Simulation summary

Compound; Space group; System; Functional; Remark; Result
anatase TiO2; I4_1/amd, No. 141; substitutional aluminum impurity at the titanium site neighboring a substitutional nitrogen impurity at the oxygen site, charge +1, spin 1/2, about Cs symmetry, nucleus: O with 3 Ti at 1.92 to 1.99 Å, 3.68 Å from the atom with the most spin, mean of 2 alike; r2SCAN on HSE06 geometries; in a test radical the isotropic part was over 25% off the all-electron value; "isotropic ¹⁷O hyperfine coupling a -2.74 MHz; axial ¹⁷O hyperfine coupling b (A∥ = a + 2b) -1.18 MHz"
beta-Ga2O3; -; substitutional calcium impurity at the gallium site neighboring a vacancy on the oxygen sublattice, charge 0, spin 1/2, on the O site with 3 Ga at a mean 1.91 Å and the Ga site with 6 O at a mean 2.00 Å, about C1 symmetry, nucleus: O with 3 Ga at 1.83 to 1.95 Å, 1.83 Å from the atom with the most spin; DD-PBE0 on HSE06 geometries; this charge is never the stable one; "isotropic ¹⁷O hyperfine coupling a -49.7 MHz; axial ¹⁷O hyperfine coupling b (A∥ = a + 2b) -10.9 MHz; quadrupole coupling eQVzz/h of ¹⁷O 6.69 MHz; net spin on the atom (in its Voronoi cell) 0.066 electrons"
B4 ZnO; -; substitutional nitrogen impurity at the oxygen site neighboring lithium in an interstitial position, charge +1, spin 1/2, about Cs symmetry, nucleus: O with 1 Li at 1.92 Å and 4 Zn at 2.02 to 2.08 Å, 3.03 Å from the atom with the most spin, mean of 2 alike; r2SCAN on HSE06 geometries; in a test radical the isotropic part was over 25% off the all-electron value; "isotropic ¹⁷O hyperfine coupling a -5.99 MHz; axial ¹⁷O hyperfine coupling b (A∥ = a + 2b) -4.05 MHz"
m-HfO2; -; substitutional vanadium impurity at the hafnium site, charge 0, spin 1/2, about C1 symmetry, nucleus: O with 1 V at 2.08 Å and 3 Hf at 2.15 to 2.25 Å, 2.08 Å from the atom with the most spin; r2SCAN on HSE06 geometries; in a test radical the isotropic part was over 25% off the all-electron value; "isotropic ¹⁷O hyperfine coupling a 1.82 MHz; axial ¹⁷O hyperfine coupling b (A∥ = a + 2b) 1.92 MHz"
ordered Hf0.5Zr0.5O2; Pc, No. 7; substitutional strontium impurity at the hafnium site neighboring hydrogen in an interstitial position, polar orthorhombic phase, Hf and Zr in alternate (001) planes, charge 0, spin 1/2, about C1 symmetry, nucleus: O with 2 Hf at 2.04 to 2.14 Å and 1 Zr at 2.17 Å, 4.56 Å from the atom with the most spin; DD-PBE0 on HSE06 geometries; this charge is never the stable one; "isotropic ¹⁷O hyperfine coupling a -2.86 MHz; axial ¹⁷O hyperfine coupling b (A∥ = a + 2b) -3.28 MHz; quadrupole coupling eQVzz/h of ¹⁷O 1.50 MHz; net spin on the atom (in its Voronoi cell) 0.018 electrons"
rock salt MgO; -; substitutional scandium impurity at the magnesium site neighboring a substitutional titanium impurity at the magnesium site, charge +1, spin 1, about C2v symmetry, nucleus: O with 1 Sc at 2.10 Å and 5 Mg at 2.13 to 2.14 Å, 3.6 Å from the atom with the most spin, mean of 2 alike; PBEsol on HSE06 geometries; -; "isotropic ¹⁷O hyperfine coupling a 0.12 MHz; axial ¹⁷O hyperfine coupling b (A∥ = a + 2b) -0.38 MHz; quadrupole coupling eQVzz/h of ¹⁷O 0.54 MHz; net spin on the atom (in its Voronoi cell) 0.006 electrons"
quartz (SiO2); P3_221, No. 154; substitutional sulfur impurity at the oxygen site neighboring fluorine in an interstitial position, charge 0, spin 1/2, about C1 symmetry, nucleus: O with 2 Si at 1.61 Å, 3.26 Å from the atom with the most spin; PBEsol on HSE06 geometries; -; "isotropic ¹⁷O hyperfine coupling a -3.20 MHz; axial ¹⁷O hyperfine coupling b (A∥ = a + 2b) -1.28 MHz; quadrupole coupling eQVzz/h of ¹⁷O -5.21 MHz; net spin on the atom (in its Voronoi cell) 0.009 electrons"
hexagonal La2O3; P-3m1; Al on La's site next to interstitial O, charge +1, spin 1/2, about C1 symmetry, nucleus: O with 1 O at 1.34 Å and 5 La at 2.69 to 3.00 Å, 1.34 Å from the atom with the most spin; HSE06; -; "isotropic ¹⁷O hyperfine coupling a -28.1 MHz; axial ¹⁷O hyperfine coupling b (A∥ = a + 2b) -53.6 MHz; quadrupole coupling eQVzz/h of ¹⁷O -15.2 MHz; field-gradient asymmetry η 0.71; net spin on the atom (in its Voronoi cell) 0.294 electrons; net s spin on the atom (in its PAW sphere) 0.005 electrons"
bixbyite In2O3; -; substitutional mercury impurity at the indium site, charge 0, spin 1/2, on the In site with 6 O at a mean 2.19 Å, about C2 symmetry, nucleus: O with 3 In at 2.17 to 2.22 Å and 1 Hg at 2.25 Å, 2.81 Å from the atom with the most spin, mean of 2 alike; HSE06; -; "isotropic ¹⁷O hyperfine coupling a -32.1 MHz; axial ¹⁷O hyperfine coupling b (A∥ = a + 2b) -27.6 MHz; quadrupole coupling eQVzz/h of ¹⁷O -2.32 MHz; field-gradient asymmetry η 0.31; net spin on the atom (in its Voronoi cell) 0.165 electrons; net s spin on the atom (in its PAW sphere) 0.005 electrons"
monoclinic ZrO2; P2_1/c, No. 14; substitutional chlorine impurity at the oxygen site neighboring fluorine in an interstitial position, charge -1, spin 1/2, on the O site with 3 Zr at a mean 2.09 Å, about C1 symmetry, nucleus: O with 4 Zr at 2.12 to 2.27 Å, 2.12 Å from the atom with the most spin; HSE06; -; "isotropic ¹⁷O hyperfine coupling a 1.28 MHz; axial ¹⁷O hyperfine coupling b (A∥ = a + 2b) -6.29 MHz; quadrupole coupling eQVzz/h of ¹⁷O -0.46 MHz; field-gradient asymmetry η 0.63; net spin on the atom (in its Voronoi cell) 0.065 electrons; net p spin on the atom (in its PAW sphere) 0.015 electrons"
corundum (Al2O3); -; substitutional rhodium impurity at the aluminum site, charge +1, spin 1/2, about C1 symmetry, nucleus: O with 3 Al at 1.86 to 2.01 Å and 1 Rh at 1.95 Å, 1.95 Å from the atom with the most spin; r2SCAN on HSE06 geometries; in a test radical the isotropic part was over 25% off the all-electron value; "isotropic ¹⁷O hyperfine coupling a -10.8 MHz; axial ¹⁷O hyperfine coupling b (A∥ = a + 2b) -12.0 MHz"
zircon-type HfSiO4; -; substitutional lanthanum impurity at the hafnium site neighboring hydrogen in an interstitial position, charge -1, spin 1/2, about C1 symmetry, nucleus: O with 1 Si at 1.61 Å, 1 Hf at 2.11 Å and 1 La at 2.34 Å, 2.0 Å from the atom with the most spin; DD-PBE0 on HSE06 geometries; this charge is never the stable one; "isotropic ¹⁷O hyperfine coupling a -54.4 MHz; axial ¹⁷O hyperfine coupling b (A∥ = a + 2b) -12.0 MHz; quadrupole coupling eQVzz/h of ¹⁷O -3.16 MHz; net spin on the atom (in its Voronoi cell) 0.068 electrons"